DFT results

According to r2SCAN, the (100) surface of Pt2Cu5Ge [Pbam] (13.1 Å film) has a mean distance to the nearest neighbour of 2.501 Å, a distance between the film's outermost nuclei of 12.51 Å and a shortest distance between two atoms of 2.414 Å. According to PBEsol, the ScRu2P2(100) surface [#139] (thickness t = 4.0 Å) has a surface energy of 2.15 J/m2. According to r2SCAN+SOC, Ca2LaCu [#99] has a density of states within about 0.2 eV of the Fermi level of 1.189 states/eV per atom and a mean Fermi velocity of 2.360 10⁵ m/s. According to r2SCAN+D3(BJ)-ATM, neutral V_Cl (site 1 of 3) in CsAlCl4 [#62] (24-atom host supercell, chemical potentials taken from the elemental phases) has a defect formation energy of 4.25 eV. According to r2SCAN, HCoOCl [#186] has a largest spin moment on one atom of 2.636 μB. According to r2SCAN, Ir2CoZn [R3m] has a lowest optical phonon at the zone centre (negative if imaginary) of 61.86 cm⁻¹. At the HSE06 level, rhombohedral Ba2BiTaO6 shows a lattice constant a of 6.081 Å and a lattice constant c of 14.70 Å. According to mBEEF, ScGeO [#129] has a theoretical band gap of 0.00 eV. According to PBEsol, BiSb3SeTe5 [#44] has a volume of 30.2 Å³/atom. According to r2SCAN, neutral V_Cu (site 3 of 3) in AuCu6Sn5 [#187] (36 atoms per supercell) has a density of states within about 0.4 eV of the Fermi level of 0.350 states/eV per atom. At the r2SCAN level, the (110) surface of Ti2FeIn [P4/mmm] (8.2 Å film) shows a surface energy of 1.60 J/m2. According to r2SCAN+rVV10, a neutral Sn-on-Pb antisite in PbSnTe2 [R3m] (28-atom cell, from the pure elements) (remark: doubtful: it includes the strain energy of another functional's geometry) has a defect formation energy of 0.44 eV. At the r2SCAN level, the Ba3Cu2O6(101) surface [#139] (thickness t = 11.5 Å) shows a density of states within about 0.2 eV of the Fermi level of 0.655 states/eV per atom. According to r2SCAN, Zr6MnSn2 [#189] has a density of states within about 0.4 eV of the Fermi level of 0.974 states/eV per atom. According to r2SCAN, neutral Nb_Ti (next to 6 Al, 2 Nb and 6 Ti) in Ti3Nb2Al2 [#166] (28 atoms per supercell) has a density of states within about 0.4 eV of the Fermi level of 0.971 states/eV per atom. According to HSE06, the (0001) surface of HfGe2 [P6222] (11.6 Å film) (remark: doubtful: it includes the strain energy of another functional's geometry) has a surface energy of 1.75 J/m2. According to vdW-DF3-opt2, the Hf2CSe(11-20) surface [#160] (thickness t = 10.1 Å) has a theoretical band gap of 0.00 eV. At the optPBE-vdW level, Mo_Nb in NbNi9Cu2 [#123] (on 1 of 4 sublattice sites) shows a density of states within about 0.4 eV of the Fermi level of 1.162 states/eV per atom, a spin polarisation near the Fermi level of -31.11 %, a net spin moment of the cell of 9.877 μB and a largest spin moment on one atom of 0.515 μB. According to PBEsol, Ir2RhCoAl4 [#166] has a lattice constant a of 4.172 Å and a lattice constant c of 20.46 Å. At the r2SCAN+D3(BJ)-ATM level, Sb_Hg in HgRhF6 [#148] (on 1 of 4 sublattice sites) shows a substitution energy of -3.03 eV. At the vdW-DF3-opt2 level, SnAu2InBi [#156] (remark: doubtful: it includes the strain energy of another functional's geometry) shows an energy of formation of 0.00 eV/atom. At the PBEsol level, PbSbO2I [#11] shows a lattice constant a of 7.432 Å, a lattice constant b of 4.162 Å, a lattice constant c of 7.834 Å, a density of 6.873 g/cm³, a mean distance to the nearest neighbour of 2.349 Å and a β of the conventional cell of 103.4 °. According to r2SCAN, a (11-20) surface slab of TiMoC (approximately 8 Å thick, with Hf on the outermost Ti sites) has a density of states within about 0.2 eV of the Fermi level of 0.690 states/eV per atom. According to LDA, Ba3Cr2O8 [#166] has a density of states within about 0.4 eV of the Fermi level of 0.418 states/eV per atom, a spin polarisation near the Fermi level of 88.75 % and a largest spin moment on one atom of 0.836 μB. At the PBEsol level, the MgTi2Pt2(100) surface [#127] (thickness t = 11.3 Å) shows a density of states within about 0.2 eV of the Fermi level of 1.280 states/eV per atom. At the AM05 level, the rock salt SrS(001) surface (thickness t = 14.9 Å) shows an ionization energy of 4.18 eV. According to HSE06, N_C (3-fold site) in ZnC4H4O4 [#5] (on 1 of 16 sublattice sites) has a substitution energy of 3.93 eV. According to r2SCAN+SOC, a neutral Sn vacancy in Au5Sn2Sb2 [C2/m] (27-atom cell) has a density of states within about 0.4 eV of the Fermi level of 0.373 states/eV per atom. According to TASK, the (110) surface of Nb2MoZn [P4/mmm] (4.6 Å film) has a density of states within about 0.2 eV of the Fermi level of 1.243 states/eV per atom. At the MACE-MPA-0 (machine-learned potential) level, TaNiRh [#5] (remark: doubtful: the cell and its end members may not have kept one structure) shows an energy of mixing from TaRh2 and TaNi2 in the Immm structure of -25.20 meV/atom. According to r2SCAN, the (101) surface of Ag7Cu3 [P4/mmm] (8.5 Å film) has a surface energy of 1.25 J/m2. According to LDA+U, a sheet of InCrS3 has an electron affinity of 5.59 eV.